Calculations on InGa2Al5N8 [P-42m] with PET-OMat-S (machine-learned potential) yield a B_0 of 175 GPa.